CHCC* → CCC* + H* on Al/Ru-terminated RuAl(110) | optB88-vdW//rev-vdW-DF2 (remark: not checked against measurements) | Δ_rE for separately adsorbed species: 0.23 eV
otherwise clean, 2×1-reconstructed silicon(001), reaction F* + H* → HF(g) (recombinative desorption) at neighbouring atoms of two dimers in one row (Si-F and Ge-H), calculated in a cell of 2.36 square nanometers | r2SCAN+rVV10 (remark: not checked against measurements; the reference surface relaxed to a lower form) | E(separated products) − E(initial state): 2.57 eV | reaction energy to the adsorbed products, before desorption: 2.43 eV | desorption energy E_des of the gaseous product: 0.14 eV